When an O atom (bonded to 1 In and 3 Zn; 2.64 Å from the defect) at an O vacancy (charge 0; the missing O was bonded to 1 In and 3 Zn; nearest metals Zn at 1.3 Å, Zn at 1.5 Å, Zn at 2.1 Å, In at 2.6 Å and In at 3.4 Å) in amorphous In-Zn oxide (In:Zn = 1:5) is calculated with HSE06 on r2SCAN geometries (remark: such values missed their lab check; a learned potential made the glass; includes a lasting rearrangement of the glass), the ¹⁷O C_Q is -3.40 MHz.

When an O atom (of a hydroxyl; neighbours In at 2.16 Å (which has 6 O), In at 2.30 Å (5 O), In at 2.37 Å (6 O); H at 0.979 Å; 0.98 Å from the defect) at interstitial H (charge +1; as a hydroxyl; nearest metals In at 2.5 Å, In at 2.5 Å, In at 2.6 Å, In at 3.1 Å and Ga at 3.3 Å) in amorphous multicomponent oxide with In, Ga and Zn cations in a mole ratio of 3:2:1 is calculated with HSE06 on r2SCAN geometries (remark: such values missed their lab check; a learned potential made the glass), the ¹⁷O C_Q is -5.05 MHz and the electric-field-gradient (EFG) asymmetry η is 0.27.